DFT results

the Bethe-Salpeter equation (on r2SCAN's bands) predicts that Sr2NCl (space group No. 166) has a total oscillator strength of the lowest bright exciton of 0.39 per nm³, an energy of the lowest singlet exciton relative to the lowest triplet of 38.5 meV, an oscillator strength of the first bright exciton along its strongest polarization direction of 0.6 per nm³, an E_b^BSE (lowest singlet exciton) of 0.488 eV and a first bright exciton energy above S_1 of 23 meV.

the Bethe-Salpeter equation (on r2SCAN's bands) gives SnClF (space group Pnma) a total oscillator strength of the lowest bright exciton of 0.63 per nm³, an energy of the lowest singlet exciton relative to the lowest triplet of 688.2 meV, an oscillator strength of the first bright exciton along its strongest polarization direction of 1.9 per nm³, an E_b^BSE (lowest singlet exciton) of 0.471 eV and a first bright exciton energy above S_1 of 0.000 meV.

the Bethe-Salpeter equation (on r2SCAN's bands) predicts that GeCl2 (space group No. 62) has a total oscillator strength of the lowest bright exciton of 0.16 per nm³, an energy of the lowest singlet exciton relative to the lowest triplet of 315.9 meV, an E_b^BSE (lowest singlet exciton) of 0.579 eV and a first bright exciton energy above S_1 of 181 meV.

the Bethe-Salpeter equation (on r2SCAN's bands) gives Ce(HPO3)2 (space group P-3m1) a total oscillator strength of the lowest bright exciton of 0.13 per nm³, an energy of the lowest singlet exciton relative to the lowest triplet of 0.700 meV, an oscillator strength of the first bright exciton along its strongest polarization direction of 0.2 per nm³, an E_b^BSE (lowest singlet exciton) of 1.291 eV and a first bright exciton energy above S_1 of 164 meV.

the Bethe-Salpeter equation (on r2SCAN's bands) gives MgSeO4 (space group Cmcm) a total oscillator strength of the lowest bright exciton of 0.12 per nm³, an energy of the lowest singlet exciton relative to the lowest triplet of 489.7 meV, an oscillator strength of the first bright exciton along its strongest polarization direction of 0.4 per nm³, an E_b^BSE (lowest singlet exciton) of 1.429 eV and a first bright exciton energy above S_1 of 73 meV.

the Bethe-Salpeter equation (on r2SCAN's bands) predicts that LuBr3 (space group No. 194) has a total oscillator strength of the lowest bright exciton of 1.58 per nm³, an energy of the lowest singlet exciton relative to the lowest triplet of 36.0 meV, an E_b^BSE (lowest singlet exciton) of 0.894 eV and a first bright exciton energy above S_1 of 255 meV.

the Bethe-Salpeter equation (on r2SCAN's bands) predicts that ZnSeO4·H2O (space group C2/c) has a total oscillator strength of the lowest bright exciton of 0.11 per nm³, an energy of the lowest singlet exciton relative to the lowest triplet of 430.8 meV, an oscillator strength of the first bright exciton along its strongest polarization direction of 0.3 per nm³, an E_b^BSE (lowest singlet exciton) of 0.868 eV and a first bright exciton energy above S_1 of 452 meV.

the Bethe-Salpeter equation (on r2SCAN's bands) predicts that CsScW2O8 (space group P-3m1) has a total oscillator strength of the lowest bright exciton of 0.19 per nm³, an energy of the lowest singlet exciton relative to the lowest triplet of 427.7 meV, an E_b^BSE (lowest singlet exciton) of 1.969 eV and a first bright exciton energy above S_1 of 177 meV.